Calculated properties

α-Na2S2 (P-62m); r2SCAN (remark: signs depend on the cell's orientation); piezoelectric constant d11: -1.7 pC/N
IrSiTe (P21/c); r2SCAN; total (electronic + ionic) dielectric constant: 22.2
ZnP2 (Pna21); r2SCAN; vibrational Helmholtz free energy at 50 K: 49 meV atom⁻¹; vibrational Helmholtz free energy at 100 K: 47 meV atom⁻¹; vibrational Helmholtz free energy at 200 K: 35 meV atom⁻¹; vibrational Helmholtz free energy at 298 K: 14 meV atom⁻¹; vibrational Helmholtz free energy at 600 K: -91 meV atom⁻¹; vibrational Helmholtz free energy at 1000 K: -287 meV atom⁻¹
Ta2MgO6 (P321), holes; HSE06 with spin–orbit coupling; maximum PF/τ at room temperature: 26 ×10¹⁰ W/(m K² s); maximum PF/τ at 600 K: 29 ×10¹⁰ W/(m K² s); maximum PF/τ at 900 K: 26 ×10¹⁰ W/(m K² s)